N_ad on the (111) face of Ir, weakest-bound N at 5.2 atoms/nm² (3/cell), most stable site, others still adsorbed by rev-vdW-DF2 (remark: metastable, as a structure with two adatoms bonded lies lower) => N local vibrational mode (LVM) frequency, lowest of three, host frozen 455 cm^-1, middle of the three vibrational frequencies of N (host atoms fixed) 457 cm^-1, largest of the three nitrogen vibration frequencies in the rigid-lattice approximation 568 cm^-1
an extra N atom in amorphous Ti42Si8N50, in one cell, at the most stable site, with nearby atoms Si 1.84, Ti 2.00, Ti 2.03, Ti 2.12, Ti 2.20 Å away by r2SCAN (remark: a learned potential made the glass) => ν_min of the three N modes (host fixed) 457 cm^-1, N vibrational frequency (host atoms fixed, middle of three modes) 507 cm^-1, highest of the three local vibrational mode (LVM) frequencies of N in the frozen host 661 cm^-1
subsurface interstitial N under the Si-terminated hexagonal MoSi2(10-11) surface, N: 1.4 at./nm², strongest-binding site 2.15–4.3 Å deep by rev-vdW-DF2 => N local vibrational mode (LVM) frequency, lowest of three, host frozen 425 cm^-1, middle of the three vibrational frequencies of N (host atoms fixed) 633 cm^-1, largest of the three nitrogen vibration frequencies in the rigid-lattice approximation 774 cm^-1
interstitial N atom beneath the Ru(0001) surface, nitrogen overlayer of 5.2 atoms/nm² (3 per cell), most loosely bound atom at its most stable interstitial site 2.15–4.3 Å deep, others left adsorbed by rev-vdW-DF2 => N local vibrational mode (LVM) frequency, lowest of three, host frozen 439 cm^-1, middle of the three vibrational frequencies of N (host atoms fixed) 523 cm^-1, largest of the three nitrogen vibration frequencies in the rigid-lattice approximation 530 cm^-1
subsurface interstitial N under the Cu(111) surface, 2.0 N atoms/nm², most stable site up to 2.15 Å deep by rev-vdW-DF2 => N local vibrational mode (LVM) frequency, lowest of three, host frozen 432 cm^-1, middle of the three vibrational frequencies of N (host atoms fixed) 508 cm^-1, largest of the three nitrogen vibration frequencies in the rigid-lattice approximation 513 cm^-1
interstitial N atom beneath the Pt(111) surface, nitrogen overlayer of 4.2 atoms/nm² (2 per cell), most loosely bound atom at its most stable interstitial site 2.15–4.3 Å deep, others left adsorbed by rev-vdW-DF2 => N local vibrational mode (LVM) frequency, lowest of three, host frozen 643 cm^-1, middle of the three vibrational frequencies of N (host atoms fixed) 656 cm^-1, largest of the three nitrogen vibration frequencies in the rigid-lattice approximation 657 cm^-1
N_ad on the (111) face of Rh, weakest-bound N at 5.3 atoms/nm² (3/cell), most stable site, others still adsorbed by rev-vdW-DF2 => N local vibrational mode (LVM) frequency, lowest of three, host frozen 460 cm^-1, middle of the three vibrational frequencies of N (host atoms fixed) 464 cm^-1, largest of the three nitrogen vibration frequencies in the rigid-lattice approximation 564 cm^-1
saddle point for N migration into the Mo(111) surface, N coverage 1.9 atoms/nm², between the most stable subsurface sites at depths of up to 2.15 Å and 2.15–4.3 Å by rev-vdW-DF2 => N local-mode frequency, lower of two normal to the migration path, host frozen 582 cm^-1, N vibrational frequency (higher of two transverse modes, frozen lattice) 688 cm^-1
the transition state for diffusion of N into the Al-terminated θ-CuAl2(001) surface, 1.4 N atoms/nm², between its most stable site up to 2.15 Å deep and that 2.15 to 5 Å deep by rev-vdW-DF2 => N local-mode frequency, lower of two normal to the migration path, host frozen 486 cm^-1, N vibrational frequency (higher of two transverse modes, frozen lattice) 561 cm^-1
additional N atom in a-Ta4N5, single supercell, lowest-energy position, d(Ta) = 1.98, 1.99, 2.05, 2.07 Å by r2SCAN (remark: a learned potential made the glass) => ν_min of the three N modes (host fixed) 507 cm^-1, N vibrational frequency (host atoms fixed, middle of three modes) 644 cm^-1, highest of the three local vibrational mode (LVM) frequencies of N in the frozen host 777 cm^-1
transition state for diffusion of N into the Si-terminated tetragonal WSi2(112) surface, N coverage 1.2 atoms/nm², between the most stable subsurface sites at depths of up to 2.15 Å and 2.15–4.3 Å by rev-vdW-DF2 => N local-mode frequency, lower of two normal to the migration path, host frozen 597 cm^-1, N vibrational frequency (higher of two transverse modes, frozen lattice) 671 cm^-1
an extra N atom in amorphous WSi2, in one cell, at the most stable site, with nearby atoms Si 1.78, Si 1.80, Si 1.81, W 2.24 Å away by r2SCAN (remark: a learned potential made the glass) => ν_min of the three N modes (host fixed) 447 cm^-1, N vibrational frequency (host atoms fixed, middle of three modes) 620 cm^-1, highest of the three local vibrational mode (LVM) frequencies of N in the frozen host 697 cm^-1
N adsorbed on Si-terminated ZrSi2(021), axes c < a < b, 1.6 N atoms/nm², most stable site by rev-vdW-DF2 => N local vibrational mode (LVM) frequency, lowest of three, host frozen 318 cm^-1, middle of the three vibrational frequencies of N (host atoms fixed) 359 cm^-1, largest of the three nitrogen vibration frequencies in the rigid-lattice approximation 728 cm^-1
the transition state for diffusion of N into the Si-terminated C54-TiSi2(111) surface, axes a < b < c, 1.5 N atoms/nm², between its most stable site up to 2.15 Å deep and that 2.15 to 4.3 Å deep by rev-vdW-DF2 (remark: the clean surface is partly reconstructed) => N local-mode frequency, lower of two normal to the migration path, host frozen 523 cm^-1, N vibrational frequency (higher of two transverse modes, frozen lattice) 673 cm^-1
additional N atom in a-Ta2N, in one cell, at the most stable site, with nearby atoms Ta 2.10, Ta 2.11, Ta 2.15, Ta 2.17, Ta 2.20, Ta 2.22 Å away by r2SCAN (remark: a learned potential made the glass) => ν_min of the three N modes (host fixed) 557 cm^-1, N vibrational frequency (host atoms fixed, middle of three modes) 575 cm^-1, highest of the three local vibrational mode (LVM) frequencies of N in the frozen host 680 cm^-1
the transition state for diffusion of N into the Si-terminated IrSi(011) surface, axes b < a < c, 1.3 N atoms/nm², between its most stable site on the surface and that up to 2.15 Å deep by rev-vdW-DF2 (remark: a whole plane shifted sideways, so it may depend on the slab's size) => N local-mode frequency, lower of two normal to the migration path, host frozen 522 cm^-1, N vibrational frequency (higher of two transverse modes, frozen lattice) 596 cm^-1
atomic nitrogen adsorbed on the Ni–Si-terminated (111) surface of NiSi, axes b < a < c, 1.3 N atoms/nm², most stable site by rev-vdW-DF2 => N local vibrational mode (LVM) frequency, lowest of three, host frozen 435 cm^-1, middle of the three vibrational frequencies of N (host atoms fixed) 511 cm^-1, largest of the three nitrogen vibration frequencies in the rigid-lattice approximation 579 cm^-1